First-principles data

| Compound | Space group | Theory | ρ [g/cc] | Energy above the lowest-energy combination of other phases [meV/atom] | Cohesion energy [eV per atom] | Density of states at the Fermi energy [per eV per atom] |
|---|---|---|---|---|---|---|
| tetragonal CaSnSe₂ | P4/mmm | r2SCAN meta-GGA | 4.91 | 25 | 3.96 | 0.00 |